When Cd2AlPN4 (Pmn21) is calculated with PET-OMat-S (machine-learned potential), the minimum optical phonon frequency ω_min at the Γ point (imaginary modes negative) is 77.77 1/cm. When Mg3InAlS6 (R3m, No. 160) is calculated with rVV10, the minimum optical phonon frequency ω_min at the Γ point (imaginary modes negative) is 30.49 1/cm.